Calculated properties

Formula & Symmetry & System & Theory & Remark & Magnetic moment per atom [μB/atom] \\
\hline
tetragonal MnPtCu2 & I4/mmm & (100) slab, 3.7 Å thin film & r2SCAN meta-GGA & - & 1.22 \\
rhombohedral CoPt2Ni2 & R3m & (11-20) slab, 9.2 Å thin film & BEEF-vdW & - & 0.76 \\
Pb2FeTaO6 & I4/m & (100) surface, 8.4 Å film & HSE06 hybrid DFT & not the ground state & 0.50 \\
tetragonal KMnCl3 & P4/mbm & (101) slab, 8.1 Å thin film & SCAN+rVV10 & not the ground state & 1.00 \\
tetragonal Hf2VPt & P4/mmm & (110) slab, 6.9 Å thin film & vdW-DF2 & - & 0.48 \\
tetragonal Pt3Ni5 & P4/mmm & (110) slab, 3.8 Å thin film & r2SCAN meta-GGA & - & 0.78 \\
cubic NbMnFeAl & F-43m & (110) slab, 6.2 Å thin film & TASK & - & 1.05 \\
Zr6AlAs2 & - & (10-10) film, ca. 13 Å thick, in the ordered crystal's own setting, outermost Zr sites occupied by Ti & HSE06 hybrid DFT & - & 0.19 \\
YFe2BSi & I4mm & (100) surface, 3.7 Å film & HSE06 hybrid DFT & - & 0.99 \\
RuCo6 & R-3 & (10-11) surface, 12.4 Å film & r²SCAN+rVV10 & - & 1.82 \\
tetragonal HfMn4As2 & P42/mnm & - & r2SCAN meta-GGA & doubtful & 0.91 \\
monoclinic Fe2Ir5Ni2 & C2/m & - & HSE06 hybrid DFT & not the ground state & 1.16 \\